{"compound": "Cr4TiSe8", "space_group": "P-3m1", "method": "r²SCAN", "lattice constant a [Å]": 7.227, "lattice constant c [Å]": 5.969}
{"compound": "Bi2O2Se", "space_group": "I4/mmm", "system": "Te substituting for Se, 7.69% Te", "method": "HSE", "lattice constant a [Å]": 3.884, "lattice constant c [Å]": 12.28, "mean distance from the doped site to its 20 nearest neighbours [Å]": 3.570, "change in volume per atom [%]": 0.766}
{"compound": "CaCu2As2", "space_group": "P-3m1", "system": "silicon at the arsenic position, substitution level 1/18", "method": "r²SCAN", "lattice constant a [Å]": 4.022, "lattice constant c [Å]": 6.817, "mean distance from the doped site to its 4 nearest neighbours [Å]": 2.331, "change in volume per atom [%]": -0.045}
{"compound": "ordered Ga0.75Al0.25P0.25Sb0.75", "space_group": "Amm2", "system": "germanium at the antimony position (next to 4 Ga), substitution level 1/12", "method": "r²SCAN", "lattice constant a [Å]": 4.177, "lattice constant b [Å]": 8.412, "lattice constant c [Å]": 11.93, "mean distance from the doped site to its 4 nearest neighbours [Å]": 2.438, "change in volume per atom [%]": -1.518}
{"compound": "TlBi2Cl7", "space_group": "P-1", "method": "GGA-PBEsol", "lattice constant a [Å]": 7.018, "lattice constant b [Å]": 8.614, "lattice constant c [Å]": 10.68}
{"compound": "sudovikovite (platinum diselenide)", "system": "magnesium at the platinum position, 11.1% Mg-doped", "method": "r2SCAN+D3(BJ)", "lattice constant a [Å]": 3.745, "lattice constant c [Å]": 5.213, "mean distance from the doped site to its 6 nearest neighbours [Å]": 2.621, "change in volume per atom [%]": 0.551}
{"compound": "In3AsSb2", "space_group": "C2/m", "system": "phosphorus at the antimony position (next to 5 In and 1 Sb), substitution level 1/8", "method": "r²SCAN", "lattice constant a [Å]": 6.042, "lattice constant b [Å]": 5.916, "lattice constant c [Å]": 17.90, "change in volume per atom [%]": -2.006}
{"compound": "ordered In0.5Ga0.5Se0.5Te0.5", "space_group": "P63mc", "system": "zinc at the indium position, substitution level 1/8", "method": "r2SCAN+D3(BJ)", "lattice constant a [Å]": 4.047, "lattice constant c [Å]": 16.67, "mean distance from the doped site to its 4 nearest neighbours [Å]": 2.478, "change in volume per atom [%]": -2.242}